Computed values

Crystal, Symmetry, Functional, Result
KNaNpSe3, P21/m, r²SCAN+rVV10, hole eff. mass (b direction) 0.85 mₑ; hole mass m_h at 10 degrees from [101] 5.1 mₑ; hole mass m_h at 25 degrees from [10−1] 15 mₑ
CsTl2TiBr6, C2/m, r²SCAN+U+rVV10, "m*_h,a 3.0 mₑ; hole eff. mass (b direction) 6.2 mₑ"